First-principles data

| Compound | Symmetry | Case | Functional | Remark | Result |
|---|---|---|---|---|---|
| Si | - | complex of substitutional Zn and substitutional Zn, charge 0, spin 1, about D3d symmetry, nucleus: Si with 4 Si at 2.35 to 2.36 Å, 5.87 Å from the atom with the most spin, mean of 12 alike | r2SCAN on HSE06 geometries | the ground state is unsure; probably depends on the cell's size | integrated spin magnetization in the atom's Voronoi volume 0.007 electrons |
| 4H-SiC | - | complex of a vacant C site and a B dopant on a C site, 4H polytype, charge 0, spin 1/2, on the quasi-cubic site of C and the quasi-cubic site of C, about C1 symmetry, nucleus: Si with 3 C at 1.86 to 1.92 Å, 3.01 Å from the atom with the most spin | r2SCAN on HSE06 geometries | - | integrated spin magnetization in the atom's Voronoi volume 0.098 electrons |
| α-quartz SiO₂ | - | complex of a Mg dopant on a Si site and a C dopant on a Si site, charge -1, spin 1/2, about C1 symmetry, nucleus: Si with 4 O at 1.60 to 1.66 Å, 1.66 Å from the atom with the most spin | PBEsol on HSE06 geometries | - | integrated spin magnetization in the atom's Voronoi volume -0.004 electrons |
| GaAs | - | complex of H at an interstitial site and a vacant Ga site, charge -1, spin 1/2, about Cs symmetry, nucleus: As with 4 Ga at 2.45 to 2.47 Å, 4.15 Å from the atom with the most spin, mean of 2 alike | PBEsol on HSE06 geometries | probably depends on the cell's size | integrated spin magnetization in the atom's Voronoi volume 0.021 electrons |
| beta-Si₃N₄ | - | Hf dopant on a Si site, charge -1, spin 1/2, about Cs symmetry, nucleus: Si with 4 N at 1.72 to 1.74 Å, 4.6 Å from the atom with the most spin | HSE06 | - | integrated spin magnetization in the atom's Voronoi volume 0.020 electrons; integrated s spin density inside the atomic PAW sphere 0.007 electrons; N_p↑ − N_p↓ in the atom's PAW sphere 0.010 electrons; atomic d spin population ρ_d (PAW sphere) 0.002 electrons |
| Si₂N₂O | Cmc2₁ | vacant O site, charge -1, spin 1/2, about C1 symmetry, nucleus: Si with 1 O at 1.63 Å and 3 N at 1.72 to 1.74 Å, 4.85 Å from the atom with the most spin | PBEsol on HSE06 geometries | - | integrated spin magnetization in the atom's Voronoi volume 0.012 electrons |
| zinc blende Si₀.₅Ge₀.₅ | - | Cu at an interstitial site, an ordered alloy, charge 0, spin 1/2, about Td symmetry, nucleus: Si with 4 Ge at 2.40 Å, 9.9 Å from the atom with the most spin, mean of 12 alike | PBEsol on HSE06 geometries | probably depends on the cell's size | integrated spin magnetization in the atom's Voronoi volume 0.006 electrons |
| zircon-type ZrSiO₄ | - | vacant O site, charge -1, spin 1/2, about Cs symmetry, nucleus: Zr with 7 O at 2.11 to 2.29 Å, 3.56 Å from the atom with the most spin | PBEsol on HSE06 geometries | - | integrated spin magnetization in the atom's Voronoi volume 0.067 electrons |
| HfO₂ | Pca2₁ | C dopant on an O site, charge +1, spin 1/2, on the O site with 4 Hf at a mean 2.18 Å, about C1 symmetry, nucleus: Hf with 6 O at 2.02 to 2.35 Å and 1 C at 2.51 Å, 2.51 Å from the atom with the most spin | r2SCAN on HSE06 geometries | the electron may be partly the host's own | integrated spin magnetization in the atom's Voronoi volume 0.037 electrons |
| ZnO | - | Mn dopant on a Zn site, charge +1, spin 2, about Cs symmetry, nucleus: Mn with 4 O at 1.88 to 1.94 Å, part of the defect and with the most spin | PBEsol on HSE06 geometries | - | integrated spin magnetization in the atom's Voronoi volume 3.576 electrons |
| GaP | - | complex of a vacant P site and a vacant Ga site, charge -1, spin 1/2, about Cs symmetry, nucleus: Ga with 3 P at 2.31 to 2.32 Å, 4.21 Å from the atom with the most spin | DD-PBE0 on HSE06 geometries | this charge is never the stable one | integrated spin magnetization in the atom's Voronoi volume 0.151 electrons |
| α-Al₂O₃ | - | complex of a N dopant on an O site and a C dopant on an Al site, charge +1, spin 1/2, about C1 symmetry, nucleus: C with 2 O at 1.31 Å and 1 N at 1.33 Å, part of the defect, 1.33 Å from the atom with the most spin | r2SCAN on HSE06 geometries | this charge is never the stable one | integrated spin magnetization in the atom's Voronoi volume 0.005 electrons |
| monoclinic ZrO₂ | - | complex of H at an interstitial site and a N dopant on an O site, charge -1, spin 1/2, on the O site with 3 Zr at a mean 2.09 Å, about C1 symmetry, nucleus: Zr with 7 O at 2.03 to 2.28 Å, 3.35 Å from the atom with the most spin | DD-PBE0 on HSE06 geometries | this charge is never the stable one | integrated spin magnetization in the atom's Voronoi volume 0.058 electrons |
| InGaZnO₄ | P2/m | Os dopant on a Ga site, Ga and Zn ordered in rows, charge +2, spin 1/2, about Cs symmetry, nucleus: In with 6 O at 2.13 to 2.26 Å, 3.68 Å from the atom with the most spin, mean of 2 alike | PBEsol on HSE06 geometries | - | integrated spin magnetization in the atom's Voronoi volume 0.003 electrons |
| rutile (TiO₂) | - | vacant O site, charge 0, spin 1, about C1 symmetry, nucleus: Ti with 6 O at 1.98 to 2.05 Å, 5.45 Å from the atom with the most spin | r2SCAN on HSE06 geometries | - | integrated spin magnetization in the atom's Voronoi volume 0.498 electrons |